Simulation summary

Task: estimate the PBEsol result for Ge3C in R3m (-2.25% uniaxial strain along [11-20]).
Answer: electron-phonon coupling strength λ 0.399 and mean free path of electrons at 300 K 6.719 nm

Q: What does r²SCAN give for orthorhombic TiTaW2 intermetallic in #47?
A: The electron-phonon coupling strength λ is 0.804 and the mean free path of electrons at 300 K is 3.892 nm.

Q: What does PBEsol give for V6GeSi in Pm-3 (remark: doubtful)?
A: The electron-phonon coupling strength λ is 1.561 and the mean free path of electrons at 300 K is 0.730 nm.

Q: What does r²SCAN give for monoclinic barium platinum antimonide (BaPtSb2) in #10?
A: The electron-phonon coupling strength λ is 0.154 and the mean free path of electrons at 300 K is 22.83 nm.

Task: estimate the r²SCAN result for orthorhombic palladium nickel silicide (PdNi3Si4) in #38.
Answer: electron-phonon coupling strength λ 0.268 and mean free path of electrons at 300 K 12.15 nm

Task: estimate the PBEsol result for orthorhombic HfTaNbMo3 intermetallic in #35 (on the lattice of TiTaNbMo3).
Answer: electron-phonon coupling strength λ 0.626 and mean free path of electrons at 300 K 7.122 nm

Q: What does r²SCAN give for cubic CaYCuAg intermetallic in #216 (on the lattice of CaYAuAg)?
A: The electron-phonon coupling strength λ is 0.520 and the mean free path of electrons at 300 K is 5.584 nm.

Q: What does r²SCAN give for cubic RuPdAl2 intermetallic in #225?
A: The electron-phonon coupling strength λ is 0.199 and the mean free path of electrons at 300 K is 29.25 nm.

Q: What does r²SCAN give for Ni2AgSn in Cmcm?
A: The electron-phonon coupling strength λ is 0.327 and the mean free path of electrons at 300 K is 8.150 nm.

Task: estimate the PBEsol result for orthorhombic CaAg2 intermetallic in #74.
Answer: electron-phonon coupling strength λ 0.179 and mean free path of electrons at 300 K 20.68 nm

Task: estimate the PBEsol result for Ga2NP in P3m1 (+2.4% biaxial strain in the (10-10) plane, other dimensions held) (remark: doubtful).
Answer: electron-phonon coupling strength λ 0.178 and mean free path of electrons at 300 K 23.05 nm

Q: What does r²SCAN give for W3Ti in Ama2?
A: The electron-phonon coupling strength λ is 0.887 and the mean free path of electrons at 300 K is 1.788 nm.